First-principles data

crystal, space group, system, functional, remark, electronic density of states near the Fermi level (within about 0.2 eV) [states/eV per atom]
GaInSe3, P63/mmc, keeping the InGaS3 lattice, PBE+rVV10L, doubtful, 0.022
HfTiB2, Pmc21, -2% uniaxial strain along [100], rSCAN, -, 0.449
tetra-auricupride (AuCu), -, -, PBEsol+D3(BJ), -, 0.281
C3HfTaW, Imm2, -, DFT-PBEsol, -, 0.342